With DFT-r2SCAN, we obtain for OsScB2 (Pnma) a density of 9.47 g/cm^3, a formation energy ΔEcp relative to the most competing phases of -22 meV per atom, an atomisation energy per atom of 6.87 eV atom⁻¹ and a density of states at the Fermi level of 0.31 per eV per atom.
Calculations on Fe2OCl4 (C2/m) with r2SCAN+U+rVV10 yield a ΔHf of -1.10 eV atom⁻¹.
With DFT-PBE, we obtain for TiZrHf4 (P-6m2) an incompressibility of 106 GPa, a modulus of rigidity (G) of 58 GPa and a Young's modulus of 147 GPa.
Calculations on HoPt2Ge (P63/mmc) with DFT-PBE yield a ΔHf of -0.97 eV atom⁻¹.